Calculated properties

When Mo3PdSe8 (space group R-3, No. 148) is calculated with DFT-PBEsol, the E_f is -0.26 eV per atom.

We ran optB86b-vdW on CoPtNi2 (space group I4/mmm, No. 139) and found that its net magnetic moment μ is 0.84 Bohr magnetons per atom.

We ran DFT (LDA) on the (11-20) surface of CaZnAsH (space group R-3m) (10.2 Å film) and found that its electron affinity is 3.32 eV.

We ran N12 on the neutral point defect V_{Sn} (site 2 of 2) in Sn4GeTe5 (space group C2/m, No. 12) (30-atom cell) and found that its calculated width of the largest electronic gap close to EF is 0.408 eV and its calculated E_LUMO − E_HOMO is 0.000 eV.

When BaCaSnSb2 (space group C2, No. 5) is calculated with DFT-PBEsol, the density of states within about 0.4 eV of the Fermi energy is 0.430 states/eV per atom and the E_mix (ref. Ba2SnSb2 and Ca2SnSb2, both Immm) is 34.08 meV/atom.

We ran r²SCAN+D3(BJ)-ATM on a (100) slab of SrLaGaO4 (space group I4mm, No. 107) (9.6 Å film) and found that its electron affinity is 1.54 eV.

We ran DFT (LDA) on the point defect C_{N} (site 3 of 4) in NbW3Al2N6 (space group R3, No. 146) (5.56% C) (remark: doubtful: the cells may differ in a second way, such as a distortion that only some of them made, so their differences needn't come from the stated change) and found that its density of states within about 0.4 eV of the Fermi energy is 0.313 states/eV per atom.

When the neutral point defect V_{Ta} in Ta2Mo2C3 (space group P-1, No. 2) (28-atom cell) is calculated with DFT-r2SCAN, the density of states within about 0.4 eV of the Fermi energy is 0.347 states/eV per atom.

When a (100) slab of BaMgAu2Zn (space group I-4m2, No. 119) (8.7 Å film) is calculated with r²SCAN+SOC (remark: doubtful: it includes the strain energy of another functional's geometry), the specific surface energy is 0.81 J/m².

We ran PBEsol+DMFT on Fe6InGaB (space group P-6, No. 174) and found that its largest local d moment surviving at long times in the paramagnet is 1.832 μB and its maximum short-time (τ = 0) d-shell moment is 2.328 μB.

We ran DFT-r2SCAN on a (11-20) slab of CaHgBr2 (space group R-3m, No. 166) (6.2 Å film) and found that its electron affinity is 1.97 eV.

When tetrataenite (FeNi) is calculated with vdW-DF, the density of states within about 0.2 eV of the Fermi energy is 0.602 states/eV per atom, the Fermi velocity averaged over the Fermi surface is 4.713 10⁵ m/s, the spin polarisation of the electronic states near the Fermi level is -39.02 % and the highest spin magnetic moment among all atomic sites is 2.544 μB. In experiments on Fe0.5Ni0.5 (alloy, Fm-3m), the ordered moment is 2.54 μB (single crystal, for Fe, 300 K, disordered, neutron scattering).

We ran MS-PBEl on ScNb2O6 (space group P21/c, No. 14) (remark: doubtful: it includes the strain energy of another functional's geometry) and found that its E_f is -2.83 eV per atom.

When the point defect Ga_{Sn} in Zr5SnGe2 (space group Fmmm, No. 69) (1 in 4) is calculated with r²SCAN+SOC, the substitution energy is 0.41 eV.

When Fe2Al (space group I41/amd, No. 141) is calculated with DFT-PBEsol (remark: without LO-TO splitting), the highest phonon wavenumber at q = 0 (without LO–TO splitting) is 382 cm⁻¹.

We ran DFT-r2SCAN on a (100) slab of LaRuNAs (space group P4/nmm, No. 129) (6.1 Å film) and found that its density of states within about 0.2 eV of the Fermi energy is 0.479 states/eV per atom.

When the point defect Al_{Si} (6-fold site) in Ni3Si4 (space group R-3m, No. 166) (1 in 16) is calculated with HISS, the density of states within about 0.4 eV of the Fermi energy is 0.223 states/eV per atom.

We ran r²SCAN-L on the neutral point defect V_{Ti} (site 3 of 7) in WTi7Si5Ge3 (space group Pm, No. 6) (32-atom cell, from the pure elements) (remark: doubtful: it includes the strain energy of another functional's geometry) and found that its defect formation energy is 1.63 eV.

When a (11-20) slab of SrPb2Te3 (space group P-3m1, No. 164) (11.5 Å film) is calculated with DFT-r2SCAN, the ionization potential is 4.53 eV.

We ran HSE12 on a (311) slab of fluorite-type PtIn2 (7.7 Å film) (remark: doubtful: it includes the strain energy of another functional's geometry) and found that its specific surface energy is 1.22 J/m².

When Cd2Zn6Se5STe2 (space group Cm, No. 8) is calculated with PET-OMat-S (machine-learned potential), the V/N is 26.1 A^3/atom.

We ran DFT-r2SCAN on the (001) surface of PtO2 (space group Pa-3) (9.8 Å film) and found that its mean nearest-neighbor separation is 1.967 Å, its separation of the film's two opposite outermost atomic planes is 9.113 Å and its minimum distance between any two atoms is 1.883 Å.

We ran r²SCAN+rVV10 on the neutral point defect W_{Mo} (next to 6 Se) in WMo3Se7Te (space group Pm, No. 6) (24-atom cell) and found that its mean radial displacement of the defect's first coordination shell (positive outward) is -0.001 Å and its maximum host-atom displacement is 0.008 Å.

When the (101) surface of YTi2S4I (space group P4/mmm) (4.1 Å film) is calculated with DFT-PBEsol, the work function Φ is 4.57 eV.

We ran vdW-DF3-opt2 on Nb4NiPt (space group P4mm, No. 99) and found that its calculated band-gap energy is 0.00 eV.

When ScHf2Zr3N6 (space group C2/m, No. 12) is calculated with SOGGA, the density of states within about 0.4 eV of the Fermi energy is 0.282 states/eV per atom.

When the point defect Cl_{Se} (next to 1 Cd and 3 Zn) in CdZnSe2 (space group C2, No. 5) (1 in 18) is calculated with DFT-r2SCAN, the unit-cell edge length a is 5.918 Å, the unit-cell parameter b is 17.82 Å, the lattice parameter c is 5.908 Å, the avg. dopant–NN distance (4 neighbors) is 2.682 Å and the ΔV_atom/V_atom is 1.303 %.

When a (010) slab of TiNb2Mo3 (space group Cmm2, No. 35) (6.8 Å film) is calculated with r²SCAN+D3(BJ)-ATM, the density of states within about 0.2 eV of the Fermi energy is 1.245 states/eV per atom.

When ZnIn4P4S (space group R3m, No. 160) is calculated with WC, the hole conductivity effective mass (directional harmonic mean) is 0.160 mₑ.

When W substituting for Cu in B2 PdCu (space group Pm-3m) (1 in 16) is calculated with DFT-r2SCAN, the unit-cell edge length a is 2.989 Å, the avg. dopant–NN distance (8 neighbors) is 2.579 Å and the ΔV_atom/V_atom is 0.924 %.

We ran DFT-HSE06 on a slab cut parallel to the (110) plane of CuGaTe2 (about 8 Å thick, with Se for the outermost Te) and found that its calculated band-gap energy is 1.73 eV.

We ran DFT-HSE06 on LaNi4B (space group P-31m, No. 162) and found that its density of states within about 0.4 eV of the Fermi energy is 0.331 states/eV per atom.